Calculated properties

DFT (r2SCAN) predicts that H at an interstitial site in low-density amorphous InGaZnO₄, ρ = 4.75 g cm⁻³ (-1 charge state, H–In bond lengths 1.90 Å and 1.92 Å, shortest H···O distance 2.67 Å) (remark: a learned potential made the glass; this method's wavenumbers just missed their lab check) has an ω_max of H (harmonic) of 1496 cm^-1 and a Q_B(H) of -0.46 e. PBEsol ΔSCF on r2SCAN+rVV10 geometries gives a Si atom (bonded to 3 H and N; one of 2 alike) of intact adsorbed trisilylamine on bare MgO(100) (coverage 0.71 per nm²) (remark: not checked against measurements; at best metastable, as a reacted form is lower) a Si 2p3/2 core-level shift with respect to gaseous SiH₃(NSi₂H₆) (its Si bound to 3 H and N) of -1.59 eV. HSE06-D3(BJ)//r2SCAN+rVV10 with a ωB97M-V cluster correction predicts that the etch step (*Si)2(*SiCl)SiCl + Cl(g) → (*Si)2SiCl2 + *SiCl• (Cl• breaking the Si-Si dimer bond) on (2×1)-reconstructed Si(100) carrying one Cl on every dimer atom (lateral cell area of 1.18 nm²) (remark: not checked against measurements; without the halogen atom's spin-orbit coupling) has an E_ads before reaction (negative = bound) of -0.14 eV and an energy of reaction, separated reactants to product of -1.57 eV. ωB97M-V/C-PCM//B3LYP-D4 gives aqueous-phase rupture of the Ga–N linkage in Ga(OH)₂(H₂O)-NHGa(OH)₂(H₂O), a cluster mimicking GaN, by a pair of HF molecules (3 more waters included explicitly, 1 mol dm⁻³ etchant with its components already associated, metal first takes up the new ligand) (remark: this method missed its lab check; includes the metal's uptake of water; the metal may hold too few waters; forms with a further bridge, which can be much lower, were left out) a ΔG of the reactant complex vs. separated reactants (25 °C) of -15.7 kJ/mol, a first transition-state free energy with respect to infinitely separated reactants (gallium–fluorine bond formation and hydrogen transfer, 25 °C) of -8.0 kJ/mol, a G(first intermediate) − G(separated reactants) at 25 °C (intermediate with the bond intact and a new non-water group on the metal) of -34.4 kJ/mol, a ΔG of TS2 vs. separated reactants (Ga–F formation, 25 °C) of -14.4 kJ/mol, a Gibbs free energy of the second intermediate (bond intact, new non-water ligand on the metal) relative to the separated reactants at 25 °C of -71.1 kJ/mol and a G(product complex) − G(separated reactants) at 25 °C of -75.6 kJ/mol.